Within r2SCAN meta-GGA, the copper gold antimonide Cu₂Au₂Sb (P4/mbm, no. 127) is found to have an absorption of a small sphere in water (400 to 700 nm) of 14 μm²/μm³ and an absorption of a small sphere in water (700 to 1350 nm) of 2.9 μm²/μm³. Ba₂CaAg intermetallic (P4mm, no. 99) was studied in r2SCAN meta-GGA, where its field gradient Vzz (Ca) equals 1.41 ×10²¹ V/m², its field gradient's asymmetry (Ca) equals 0.00, its quadrupole coupling size (Ca) equals 1.39 MHz, its highest NQR line (Ca) equals 0.297 MHz, its field gradient Vzz (Ag) equals 0.56 ×10²¹ V/m² and its field gradient's asymmetry (Ag) equals 0.00. the potassium cerium copper selenide KCe₂CuSe₄ (Cmcm, no. 63) was studied in r2SCAN+rVV10, where its mean Bader basin volume (K) equals 21.5 Å³, its mean Bader basin volume (Ce) equals 21.1 Å³, its mean Bader basin volume (Cu) equals 15.3 Å³ and its mean Bader basin volume (Se) equals 35.6 Å³. the zirconium iron silicide Zr₃Fe₈Si (R3m, no. 160) was studied in r2SCAN meta-GGA, where its net moment equals 1.32 μB per atom.